Computed values

At the DFT (LDA) level, ordered Ta₀.₂₅Nb₀.₇₅N (C2) (+2.25% shear strain between [100] and [001]) (remark: doubtful: the k-points may have missed a band edge, or a crossing of bands) shows a directionally averaged hole effective mass (harmonic mean) of 0.809 mₑ. At the PET-OMAD-S (machine-learned potential) level, HgIn (R3̄m) (+1.2% biaxial strain in the (0001) plane) shows a lowest optical-branch frequency at the BZ center (negative for an imaginary mode) of 70.97 1/cm.